{"compound": "MgSb₂Se₄", "space_group": "C2/m, #12", "system": "electrons in the conduction band", "method": "r2SCAN + spin-orbit coupling", "remark": "The undoped crystal's own electrons and holes change the coefficient by 10 μV/K or more up to 10¹⁸ per cm³ at 900 K, and the second set's often at heavier doping and lower temperature too. Those values hang on the gap, and on giving electrons and holes the same relaxation time. r2SCAN usually makes a gap too narrow. HSE06 gives these bands a gap of 1.21 eV", "Seebeck coefficient S at T = 900 K and doping concentration 1e+18 cm⁻³ [μV K⁻¹]": -505, "Seebeck coefficient S at T = 900 K and doping concentration 1e+19 cm⁻³ [μV K⁻¹]": -333, "Seebeck coefficient S at T = 900 K and doping concentration 1e+20 cm⁻³ [μV K⁻¹]": -169, "Seebeck coefficient S at T = 900 K and doping concentration 1e+21 cm⁻³ [μV K⁻¹]": -62}